CH2C adsorbate on Ni(111) by rev-vdW-DF2 -> shortest bond from adsorbate C to surface Ni 1.84 Å, C-C bond length within the adsorbate 1.38 Å, C-H bond length within the adsorbate 1.09 Å